DFT results

SnGeS4, sheet by DFT (PBE) (remark: doubtful: it includes the strain energy of another functional's geometry) => ΔH_f -0.25 eV atom⁻¹
Na2IrO3 [C2/m], +2.25% uniaxial strain parallel to [100] by DFT (PBE) => longest Ir–X distance (X = first-shell neighbor) 2.074 Å, ⟨ε_⊥⟩ -0.660 %
InRu [Pm-3m] by DFT (PBEsol) => single-crystal elastic constant C44 114.3 GPa, Poisson's ratio (Hill) 0.310, polycrystalline longitudinal sound velocity 5.141 km/s, S-wave velocity of the polycrystalline material 2.699 km/s, Debye temperature from elastic constants 355.1 K
CrVO3 [R3c], under biaxial strain of +1% in the (0001) plane, other dimensions fixed by DFT (PBEsol) => total magnetic moment per atom 0.20 μB/atom
K2AgVSe4 [Fddd] by DFT (PBEsol) => ΔH_f -0.82 eV atom⁻¹
Nb2CN [P4/nmm], +1.5% uniaxial strain parallel to [001] by PET-MAD-S 1.6 (machine-learned potential) => volume per atom 11.2 Å^3/atom
Mg2ZnO3 [Pmmm], at 1.5 GPa by DFT (PBEsol) => volume per atom 9.4 Å^3/atom
CoRuAl2 [P4/mmm] by DFT (PBEsol) => bulk modulus B_0 203 GPa